Simulation summary

| formula | space group | functional | remark | result |
|---|---|---|---|---|
| CuSi | P6₃/mmc | HSE06 | - | calculated E_gap 0.0 eV |
| ScAsS₄ | I4̄ | PBEsol | without LO-TO splitting | highest Γ-point phonon frequency 399 cm-1 |